DFT results

Compound  System  Method  Remark  Result
the reaction TiI4* + Si* → TiI3* + SiI* on Si/Ti-terminated C54-TiSi2(131) (axes a < b < c)  -  RPBE//rev-vdW-DF2  this method puts whole depositions too far uphill  reaction energy with each species adsorbed separately -0.33 eV
(010) surface of fluorinated β-Ga$_2$O$_3$, 11.6 F atoms/nm²  ligand transfer F* + CCl4 → Cl* + CFCl3, which hands Cl to a top Ga atom (originally bonded to 3 F and 2 O), cell area 1.37 nm²  ωB97M-V//r2SCAN+rVV10  not checked against measurements; the ligand ends on another atom; the surface is metastable, as it has a lower form  reaction energy from the deepest bound state found to the separated products 0.61 eV
CH$_3$OH* → CH$_3$O* + H* on Mo(110) precovered with 1.8 CH$_2$CHCHCH$_2$/nm²  A = 1.12 nm²  rev-vdW-DF2  not checked against measurements; the layer has a lower arrangement that the search missed  reaction energy with each species adsorbed separately -1.67 eV
(111)-oriented silicon in which every top surface atom carries one H atom  etch step (*Si)3SiI + I2(g) → (*Si)2SiI2 + *SiI (I2 breaking the Si-Si back bond), in-plane cell area of 1.15 nm²  RPBE//r2SCAN+rVV10  not checked against measurements; a ligand bridges two atoms, which the equation doesn't show; other bonds change too  reaction energy from separated reactants to product 2.78 eV
Re(0001) with 3.8 Cl/nm² on the terrace  etch step *ReCl2 + *Cl → ReCl3(g) (the Re is an adatom, and takes Cl from the terrace), cell area 1.05 nm²  RPBE//r2SCAN+rVV10  not checked against measurements; the open-shell product is less sure  net reaction energy after product desorption 4.14 eV; energy change on desorption of the gaseous product 3.61 eV
elementary step Si$_3$H$_8$(ads) → SiH$_3$SiH$_2$SiH$_2$(ads) + H(ads) on NiSi(111) terminated by both Ni and Si, at a 1-dimethylamino-2-propoxide precoverage of 1.9 nm⁻²  1.54 nm² cell, dmap: 1-dimethylamino-2-propoxide  RPBE//rev-vdW-DF2  not checked against measurements; an adsorbed state may be short-lived; it may split as it lands; the layer rearranges into a lower form than its reference; the layer has a lower arrangement that the search missed  reaction energy with each species adsorbed separately -1.46 eV
CHCC* dissociating to CH* + C2* on Al/Cu-terminated η2 CuAl(001) in the b < c < a axis convention  -  rev-vdW-DF2  not checked against measurements  reaction energy with each species adsorbed separately 0.53 eV
the reaction CH3N(CH2)CH2CH2N(CH3)CH3* → CH3N(CH3)CH2CH2N(CH2)CH2* + H* on Co/Si-terminated CoSi2(110)  -  rev-vdW-DF2  not checked against measurements  reaction energy with each species adsorbed separately 0.19 eV